monoclinic HfO2, S_O-Sc_Hf pair, charge -1, on the O site with 3 Hf at 2.04 to 2.14 Å; r²SCAN (remark: such values missed their lab check, which had only other elements; the frozen core may make Hf's shifts 10 to 20% too large); Hf 4f binding-energy shift from the defect-free crystal in the initial-state approximation (average of 2 atoms 3.0 Å from the defect center) -0.17 eV; initial-state shift in Hf 4f core-electron binding energy (ΔCEBE) from its perfect-crystal value, for a single atom 3.3 Å from the defect center -0.27 eV; initial-state shift in Hf 4f core-electron binding energy (ΔCEBE) from its perfect-crystal value, for a single atom 3.9 Å from the defect center -0.29 eV